Computed values

CrNi₆Rh in P6̄m2, No. 187; r2SCAN meta-GGA; ε′(633 nm): -12; imaginary part of the dielectric function at 633 nm: 27
GeNi₃Zr₂ in P6₃/mmc, No. 194; r2SCAN meta-GGA; ε′(633 nm): -1.7; imaginary part of the dielectric function at 633 nm: 26
AlLa₂Pd₄Sn₃ in P4̄m2, No. 115; r2SCAN meta-GGA; ε′(633 nm): -3.2; imaginary part of the dielectric function at 633 nm: 14
AsMgPd₃ in C2/m, No. 12; r2SCAN meta-GGA; ε′(633 nm): -7.6; imaginary part of the dielectric function at 633 nm: 20
Al₂CuPd₉ in P4/mmm, No. 123; r2SCAN meta-GGA; ε′(633 nm): -10; imaginary part of the dielectric function at 633 nm: 23
Ir₂MgO₆ in P4₂/mnm, No. 136; r2SCAN meta-GGA; ε′(633 nm): -0.37; imaginary part of the dielectric function at 633 nm: 4.2
Ag₂LaSr in P4/mmm, No. 123; r2SCAN meta-GGA; ε′(633 nm): -4.5; imaginary part of the dielectric function at 633 nm: 10
La3Rh7Sb4 in C2/m; r2SCAN meta-GGA; ε′(633 nm): 0.70; imaginary part of the dielectric function at 633 nm: 19